First-principles data

Q: What does r2SCAN ΔSCF give for Na_Cd–Va_Cd in zinc blende CdTe (charge -1, atom: Te with 1 Te at 2.79 Å, 2 Cd at 2.91 Å and 1 Na at 3.08 Å, 2.4 Å from the defect) (remark: such values missed their lab check, which had only other elements; less sure, as charge may have moved towards the hole)?
A: The core-level Te 3d binding-energy shift (relative to the perfect crystal) is 0.32 eV and the final-state (screening) part of the Te 3d shift (relative to the perfect crystal) is 0.00 eV.